First-principles data

We ran r²SCAN + SOC on FeIr4Ga3 [P4/mmm] and found that its m_orb(Fe) for M ∥ c is -0.004 Bohr magnetons, its m_orb(Ir) for M ∥ c is 0.039 Bohr magnetons, its Fe orbital moment for magnetization along [110] is 0.067 Bohr magnetons and its Ir orbital moment for magnetization along [110] is 0.028 Bohr magnetons.
When CsMnBi [P4/nmm] is calculated with r²SCAN + SOC, the m_orb(Mn) for M ∥ c is 0.077 Bohr magnetons.
We ran r²SCAN + SOC on GdScCCl2 [P3m1] and found that its m_orb(Gd) for M ∥ c is 0.010 Bohr magnetons and its Gd orbital magnetic moment (spin quantization axis along a) is 0.011 Bohr magnetons.
We ran r²SCAN + SOC on Mn2CuAu6 [P4_2/mnm] and found that its m_orb(Mn) for M ∥ c is 0.000 Bohr magnetons and its Mn orbital magnetic moment (spin quantization axis along a) is 0.004 Bohr magnetons.
We ran r²SCAN + SOC on ScCoZn2 [Cmcm] and found that its Sc orbital moment for magnetization along the b axis is -0.002 Bohr magnetons and its Co orbital moment for magnetization along the b axis is 0.064 Bohr magnetons.
We ran r²SCAN + SOC on CaCu5-type ThNi5 and found that its m_orb(Th) for M ∥ c is -0.010 Bohr magnetons and its Th orbital magnetic moment (spin quantization axis along a) is -0.014 Bohr magnetons.
We ran r²SCAN + SOC on La2TiAu3Ge4 [P-4m2] and found that its m_orb(La) for M ∥ c is -0.004 Bohr magnetons, its m_orb(Ti) for M ∥ c is -0.011 Bohr magnetons and its Ti orbital moment for magnetization along [110] is -0.035 Bohr magnetons.
We ran r²SCAN + SOC on HfMn6Ga2Sn4 [P6/mmm] and found that its m_orb(Hf) for M ∥ c is -0.052 Bohr magnetons, its m_orb(Mn) for M ∥ c is 0.017 Bohr magnetons, its m_orb(Ga) for M ∥ c is 0.001 Bohr magnetons, its Hf orbital magnetic moment (spin quantization axis along a) is -0.048 Bohr magnetons, its Mn orbital magnetic moment (spin quantization axis along a) is 0.021 Bohr magnetons and its Ga orbital magnetic moment (spin quantization axis along a) is -0.004 Bohr magnetons.
We ran r²SCAN + SOC on HfMnSi [I4/mmm] and found that its m_orb(Hf) for M ∥ c is -0.008 Bohr magnetons, its m_orb(Mn) for M ∥ c is 0.014 Bohr magnetons, its m_orb(Si) for M ∥ c is -0.004 Bohr magnetons, its Hf orbital magnetic moment (spin quantization axis along a) is -0.013 Bohr magnetons, its Mn orbital magnetic moment (spin quantization axis along a) is 0.016 Bohr magnetons and its Si orbital magnetic moment (spin quantization axis along a) is -0.003 Bohr magnetons.
We ran r²SCAN + SOC on Ac2MgFeO6 [C2/m] and found that its Fe orbital magnetic moment (spin quantization axis along [0.74 0 1]) is 0.006 Bohr magnetons and its Fe orbital magnetic moment (spin quantization axis along [−0.21 0 1]) is 0.020 Bohr magnetons.
We ran r²SCAN + SOC on Ac3MnAlS7 [P6_3] and found that its m_orb(Mn) for M ∥ c is 0.008 Bohr magnetons and its Mn orbital magnetic moment (spin quantization axis along a) is 0.009 Bohr magnetons.
When Y2Co15Al2 [R-3m] is calculated with r²SCAN + SOC, the m_orb(Y) for M ∥ c is -0.015 Bohr magnetons, the Y orbital magnetic moment (spin quantization axis along a) is -0.017 Bohr magnetons and the Al orbital magnetic moment (spin quantization axis along a) is -0.003 Bohr magnetons.
We ran r²SCAN + SOC on Fe3IrSi4 [R3] and found that its Fe orbital magnetic moment (spin quantization axis along [1 0.83 −0.10]) is 0.025 Bohr magnetons, its Ir orbital magnetic moment (spin quantization axis along [1 0.83 −0.10]) is 0.009 Bohr magnetons, its Fe orbital magnetic moment (spin quantization axis along [0.04 0.39 1]) is 0.021 Bohr magnetons and its Ir orbital magnetic moment (spin quantization axis along [0.04 0.39 1]) is 0.009 Bohr magnetons.
When Ti3Co2Zn3 [P-62m] is calculated with r²SCAN + SOC, the m_orb(Co) for M ∥ c is 0.023 Bohr magnetons and the Co orbital magnetic moment (spin quantization axis along a) is 0.027 Bohr magnetons.
When Mn2Ni3Si [P63/mmc] is calculated with r²SCAN + SOC, the m_orb(Mn) for M ∥ c is 0.015 Bohr magnetons and the Mn orbital magnetic moment (spin quantization axis along a) is 0.013 Bohr magnetons.
When CrCoAs [P-62m] is calculated with r²SCAN + SOC, the m_orb(Cr) for M ∥ c is -0.003 Bohr magnetons, the m_orb(Co) for M ∥ c is 0.037 Bohr magnetons, the Cr orbital magnetic moment (spin quantization axis along a) is -0.006 Bohr magnetons and the Co orbital magnetic moment (spin quantization axis along a) is 0.039 Bohr magnetons.